{"formula": "diamond cubic silicon", "sg": "Fd3̄m", "case": "pair made of a substitutional S dopant and a substitutional As dopant (SSi–AsSi), charge 0, spin 1/2, about Cs symmetry, nucleus: Si with 4 Si at 2.35 to 2.36 Å, 3.84 Å from the atom with the most spin, mean of 2 alike", "xc": "r2SCAN on HSE06 geometries", "remark": "the cell is far too small for this state; the isotropic part lacks core polarization", "²⁹Si Fermi contact term [MHz]": -19.0, "²⁹Si anisotropic hyperfine parameter b (with A∥ = a + 2b) [MHz]": -0.75}
{"formula": "4H-silicon carbide", "case": "pair made of a C monovacancy and a Sc-for-Si substitution (VC–ScSi), 4H polytype, charge 0, spin 1/2, on the hexagonal site of C and the quasi-cubic site of Si, about Cs symmetry, nucleus: Si with 3 C at 1.86 to 1.88 Å, with the most spin", "xc": "HSE06", "remark": "the isotropic part lacks core polarization", "²⁹Si Fermi contact term [MHz]": -217, "²⁹Si anisotropic hyperfine parameter b (with A∥ = a + 2b) [MHz]": -42.4}